SrMgAu2Si2 (P-3m1) by PET-OMAD-S (machine-learned potential) -> arithmetic mean of the Voigt and Reuss shear moduli 39.95 GPa, aggregate Young's modulus Y (VRH) 101.9 GPa, c11 172.3 GPa, c12 59.79 GPa, c13 45.12 GPa, c33 84.31 GPa